DFT results

When rhombohedral Bi (0001) (15.3 Å film) is calculated with GGA-PBE (remark: doubtful: it includes the strain energy of another functional's geometry), the surface energy σ is 0.14 J m⁻². In experiments on Bi (phase not stated), the mean surface energy is 0.55 J/m² (523 K). When t-ZrO2 is calculated with r²SCAN (remark: doubtful: it includes the strain energy of another functional's geometry), the formation energy from the elements is -3.77 eV per atom. Measurements on ZrO2 (phase not stated) find a formation enthalpy of -3.79 eV/atom (298 K). When vanadium at the Sn position (site 2 of 2) in ordered Cu2Cd0.5Zn0.5SnS4 in P-42m (1 in 4) is calculated with GGA-PBEsol, the unit-cell edge length a is 5.429 Å, the cell length c is 10.71 Å, the average nearest-neighbor distance at the 4-coordinate dopant site is 2.249 Å and the volumetric strain based on volume per atom is -2.069 %. We ran LDA+SOC on MoReS2Se2 in Cm and found that its average DOS within approximately ±0.2 eV of the Fermi level is 0.422 states/eV per atom. When Pd at the Ni position (site 2 of 5) in Pt3Ni5Si8 in Pm (20% Pd) is calculated with r²SCAN, the average DOS within approximately ±0.4 eV of the Fermi level is 0.278 states/eV per atom. We ran GGA-PBEsol on TiNbCN in P4/mmm and found that its unit-cell edge length a is 3.077 Å and its cell length c is 4.320 Å. When Ga substituting for Zn (site 1 of 2) in ZnCdSe2 in P3m1 (1 in 8) is calculated with r²SCAN (remark: doubtful), the ΔE_sub is 1.30 eV. When the (100) surface of Cd3SSe2 in Imm2 (6.5 Å film) is calculated with HSE06@PBE, the computed minimum direct energy gap is 2.374 eV.